compound; space group; case; functional; remark; result; experimental value
C2Hf3N2Ti; P4mm; neutral missing C atom (next to 5 Hf and 1 Ti), supercell size: 32 atoms, reference: pure elements; r²SCAN+SOC; doubtful: it includes the strain energy of another functional's geometry; E_f 2.25 eV; -
InBNP; P3m1; (11-20) surface, 10.1 Å film; HSE03; -; calculated band-gap energy 0.80 eV; -
InTe; -; (110)-oriented film, thickness ≈ 13 Å; GGA-PBEsol; -; "lattice parameter along the a axis 4.347 angstrom; cell parameter along the b axis 6.148 angstrom; average nearest-neighbor distance ⟨dNN⟩ 3.009 angstrom; vertical distance between the top and bottom atoms 11.04 angstrom"; -
2H epsilon-GaSe; -; ultrathin sheet, 2-layer stack; PBE+D3(BJ); -; CBM depth below vacuum 3.96 eV; GaSe (phase not stated): electron affinity = 3.35 eV
Hf2N2O; I4/mmm; neutral N self-interstitial, 25-atom simulation cell; HSE06@PBE; -; "calculated maximum gap around the Fermi energy 2.000 eV; calculated energy of the lowest unoccupied state relative to the highest occupied state 2.000 eV; total magnetic moment per cell 1 μ_B; maximum spin magnetic moment on a single atom 0.212 μ_B"; -
LiN2NaO6; R-3; -; rSCAN; -; calculated band-gap energy 3.54 eV; -
Na2O4S-V; -; vanadium replacing S, with 25% vanadium; PBEsol+U; -; "total magnetic moment per cell 1 μ_B; maximum spin magnetic moment on a single atom 0.178 μ_B"; -
Lu4S5O; C2; (100) surface, 14.7 Å film; HSE06+D3(BJ); -; CBM depth below vacuum 2.64 eV; -